HfVSe2Te2 (P3m1)
functional: r²SCAN+D3(BJ)
remark: doubtful
cell parameter along the c axis: 25.53 Å